According to DFT-r2SCAN, NaFeSe2 (space group P3m1) has a formation energy of -0.64 eV per atom. According to r2SCAN+U, PtAu2CrO6 (space group P2/m) has a formation energy of -0.89 eV per atom. At the r2SCAN+rVV10 level, Ba2CaIrO6 (space group Fm-3m) shows a formation energy of -2.46 eV per atom. According to r2SCAN+rVV10, CoAu2Te5 (space group C2/m) has a formation energy of -0.10 eV per atom. At the r2SCAN+rVV10 level, Ta3Ir3Bi2 intermetallic (space group No. 8) shows a formation energy of -0.44 eV per atom. At the DFT-r2SCAN level, BaZrN2 (barium zirconium nitride) (space group No. 122) shows a formation energy of -1.45 eV per atom. At the DFT-r2SCAN level, BaGe2NbN5 (space group P-62c) shows a formation energy of -0.43 eV per atom. At the r2SCAN+rVV10 level, NH4CrCl3 (space group No. 14) shows a formation energy of -0.96 eV per atom. According to r2SCAN+U+rVV10, zinc-blende cobaltous oxide has a formation energy of -1.19 eV per atom. As measured, CoO (cubic, Fm-3m) has a formation enthalpy of -1.24 eV/atom (298 K). At the DFT-r2SCAN level, Nb2B (niobium boride) (space group No. 140) shows a formation energy of -0.50 eV per atom. According to DFT-PBEsol, In3AlBi4 intermetallic (space group No. 215) has a formation energy of 0.07 eV per atom. According to DFT-r2SCAN, TaMo4C (tantalum molybdenum carbide) (space group No. 129) has a formation energy of -0.24 eV per atom. According to DFT-r2SCAN, FeAlGe2 (iron aluminum germanide) (space group No. 166) has a formation energy of -0.02 eV per atom. At the r2SCAN+U+rVV10 level, FeTiSnO6 (space group P-31c) shows a formation energy of -2.00 eV per atom. At the DFT-r2SCAN level, Ca2Y2O5 (calcium yttrium oxide) (space group No. 11) shows a formation energy of -3.54 eV per atom. According to r2SCAN+rVV10, SiB2O5 (space group No. 20) has a formation energy of -2.71 eV per atom.